amorphous In-Ga-Zn oxide (In:Ga:Zn = 1:1:2), Zn atom (bonded to 4 O; 3.52 Å from the defect) at interstitial H (charge -1; as H on metal; nearest metals Zn at 1.6 Å, Zn at 1.9 Å, Zn at 2.6 Å, Ga at 2.8 Å and Zn at 3.2 Å) | r²SCAN (remark: not checked against measurements; a learned potential made the glass; usually not the lowest form at this charge; without the cell's charged background, about 0.2 eV higher per unit of positive charge; with the core hole its sign may differ) | initial-state Zn 1s binding-energy shift (relative to its element's mean in the defect-free film) 0.25 eV | initial-state Zn 1s binding-energy shift (relative to the same atom without the defect) -0.14 eV
InGaZnO4 (amorphous, low density, 5.53 g/cm³), Zn atom (bonded to 4 O; 2.91 Å from the defect) at interstitial H (charge -1; as H on metal; nearest metals Zn at 1.6 Å, Zn at 1.7 Å, Zn at 2.9 Å, Zn at 3.1 Å and In at 3.3 Å) | r²SCAN (remark: not checked against measurements; a learned potential made the glass; usually not the lowest form at this charge; without the cell's charged background, about 0.2 eV higher per unit of positive charge; with the core hole its sign may differ) | initial-state Zn 1s binding-energy shift (relative to its element's mean in the defect-free film) 0.11 eV | initial-state Zn 1s binding-energy shift (relative to the same atom without the defect) -0.07 eV
amorphous In-Zn-O with In:Zn = 1:5, Zn atom (bonded to 4 O; 3.90 Å from the defect) (the higher in shift of 2 such) at interstitial H (charge -1; as H on metal; nearest metals Zn at 1.6 Å, Zn at 1.7 Å, Zn at 2.4 Å, Zn at 2.6 Å and Zn at 3.1 Å) | r²SCAN (remark: not checked against measurements; a learned potential made the glass; usually not the lowest form at this charge; without the cell's charged background, about 0.2 eV higher per unit of positive charge; with the core hole its sign may differ) | initial-state Zn 1s binding-energy shift (relative to its element's mean in the defect-free film) 0.14 eV | initial-state Zn 1s binding-energy shift (relative to the same atom without the defect) -0.15 eV
amorphous In-Ga-Zn oxide (In:Ga:Zn = 3:1:1), Zn atom (bonded to 5 O; to 4 O without the defect; 3.97 Å from the defect) at an O vacancy holding two H (charge +2; as one H on metal and a hydroxyl; the missing O was bonded to 3 In and 1 Ga; nearest metals Ga at 1.7 Å, In at 2.3 Å, In at 2.6 Å, In at 2.9 Å and In at 3.3 Å) | r²SCAN (remark: not checked against measurements; a learned potential made the glass; without the cell's charged background, about 0.2 eV higher per unit of positive charge; with the core hole its sign may differ) | initial-state Zn 1s binding-energy shift (relative to its element's mean in the defect-free film) 0.25 eV | initial-state Zn 1s binding-energy shift (relative to the same atom without the defect) 0.14 eV
amorphous Ga-Zn-O with Ga:Zn = 1:2, Zn atom (bonded to 4 O; 2.53 Å from the defect) at interstitial H (charge +1; as a hydroxyl; nearest metals Zn at 2.5 Å, Zn at 2.5 Å, Zn at 2.5 Å, Zn at 2.9 Å and Ga at 2.9 Å) | r²SCAN (remark: not checked against measurements; a learned potential made the glass; without the cell's charged background, about 0.2 eV higher per unit of positive charge; with the core hole its sign may differ) | initial-state Zn 1s binding-energy shift (relative to its element's mean in the defect-free film) -0.11 eV | initial-state Zn 1s binding-energy shift (relative to the same atom without the defect) 0.30 eV
non-crystalline In–Ga–Zn oxide with [In]:[Ga]:[Zn] = 4:2:3, Zn atom (bonded to 4 O; 3.85 Å from the defect) at interstitial H (charge +1; as a hydroxyl; nearest metals In at 2.6 Å, In at 2.7 Å, Zn at 2.9 Å, In at 3.2 Å and In at 3.3 Å) | r²SCAN (remark: not checked against measurements; a learned potential made the glass; without the cell's charged background, about 0.2 eV higher per unit of positive charge; with the core hole its sign may differ) | initial-state Zn 1s binding-energy shift (relative to its element's mean in the defect-free film) -0.01 eV | initial-state Zn 1s binding-energy shift (relative to the same atom without the defect) 0.16 eV
amorphous Ga-Zn-O with Ga:Zn = 1:5, Zn atom (bonded to 4 O; 3.73 Å from the defect) at an O vacancy (charge 0; the missing O was bonded to 2 Ga and 1 Zn; nearest metals Ga at 1.4 Å, Ga at 1.6 Å, Zn at 1.7 Å, Zn at 3.3 Å and Zn at 3.4 Å) | r²SCAN (remark: not checked against measurements; a learned potential made the glass; with the core hole its sign may differ) | initial-state Zn 1s binding-energy shift (relative to its element's mean in the defect-free film) -0.25 eV | initial-state Zn 1s binding-energy shift (relative to the same atom without the defect) 0.01 eV
amorphous In-Zn-O with In:Zn = 1:2, Zn atom (neighbours O at 2.00, 2.05, 2.10, 2.19 and 2.24 Å; nearest metal Zn at 2.93 Å), pristine, quenched model 2 | r²SCAN (remark: not checked against measurements; a learned potential made the glass) | initial-state Zn 1s binding-energy shift (relative to its element's mean in the defect-free film) -0.22 eV